formula & system & theory & remark & result \\
\hline
gaseous IrCp(C2H4)(CO) & name: carbonyl(cyclopentadienyl)(ethylene)iridium & G0W0@ωB97X-D3(BJ)//ωB97X-D3(BJ) & not checked against measurements & binding energy of occupied level 13 (counted from the highest, with levels of like energy grouped) 15.9 eV; binding energy of occupied level 14 (counted from the highest, with levels of like energy grouped) 18.0 eV; binding energy of occupied level 15 (counted from the highest, with levels of like energy grouped) 18.4 eV; binding energy of occupied level 16 (counted from the highest, with levels of like energy grouped) 18.4 eV; binding energy of occupied level 17 (counted from the highest, with levels of like energy grouped) 19.2 eV; binding energy of occupied level 18 (counted from the highest, with levels of like energy grouped) 23.0 eV \\
gaseous V(SH)4 & name: tetrakis(sulfanyl)vanadium & G0W0@ωB97X-D3(BJ)//ωB97X-D3(BJ) & not checked against measurements & binding energy of occupied level 13 (counted from the highest, with levels of like energy grouped) 14.4 eV; binding energy of occupied level 14 (counted from the highest, with levels of like energy grouped) 22.2 eV; binding energy of occupied level 15 (counted from the highest, with levels of like energy grouped) 22.7 eV \\
gaseous Ir(acac)(cod) & name: (acetylacetonato)(1,5-cyclooctadiene)iridium & G0W0@ωB97X-D3(BJ)//ωB97X-D3(BJ) & not checked against measurements & binding energy of occupied level 13 (counted from the highest, with levels of like energy grouped) 12.5 eV; binding energy of occupied level 14 (counted from the highest, with levels of like energy grouped) 12.5 eV; binding energy of occupied level 15 (counted from the highest, with levels of like energy grouped) 13.1 eV; binding energy of occupied level 16 (counted from the highest, with levels of like energy grouped) 13.5 eV; binding energy of occupied level 17 (counted from the highest, with levels of like energy grouped) 13.8 eV; binding energy of occupied level 18 (counted from the highest, with levels of like energy grouped) 14.2 eV \\
gaseous Sc(MeCp) & name: (methylcyclopentadienyl)scandium & G0W0@ωB97X-D3(BJ)//ωB97X-D3(BJ) & not checked against measurements & binding energy of occupied level 13 (counted from the highest, with levels of like energy grouped) 18.0 eV; binding energy of occupied level 14 (counted from the highest, with levels of like energy grouped) 21.3 eV; binding energy of occupied level 15 (counted from the highest, with levels of like energy grouped) 22.3 eV; binding energy of occupied level 16 (counted from the highest, with levels of like energy grouped) 23.8 eV; binding energy of occupied level 17 (counted from the highest, with levels of like energy grouped) 26.8 eV; binding energy of occupied level 18 (counted from the highest, with levels of like energy grouped) 36.4 eV \\